Computed values

m-HfO2, Li(i)-Mg(Hf) complex
functional: HSE06
remark: at or just beyond a band edge in HSE06
charge-state transition level (-/2-) referenced to the VBM: 5.80 eV
charge-state transition level (-/2-) under the CBM: -0.11 eV

MgInAlTe4 (I-4), Sc on Mg's site
functional: r2SCAN+rVV10 with HSE06 band edges
charge-state transition level (+/0) referenced to the VBM: 1.67 eV
charge-state transition level (+/0) under the CBM: 0.51 eV
charge-state transition level (0/-) referenced to the VBM: 1.85 eV
charge-state transition level (0/-) under the CBM: 0.34 eV

4H-SiC, Sc(Si)-P(Si) complex
functional: r2SCAN
charge-state transition level (+/0) referenced to the VBM: -0.08 eV

aktashite (Cu6Hg3As4S12), Se(As) center, 9b position, fractional coordinates 0.17, 0.12, 0.99
functional: r2SCAN with HSE06 band edges
remark: further charges may be stable
charge-state transition level (+/0) referenced to the VBM: 0.48 eV
charge-state transition level (+/0) under the CBM: 0.77 eV
charge-state transition level (0/-) referenced to the VBM: 0.69 eV
charge-state transition level (0/-) under the CBM: 0.56 eV
charge-state transition level (-/3-) referenced to the VBM: 1.09 eV
charge-state transition level (-/3-) under the CBM: 0.16 eV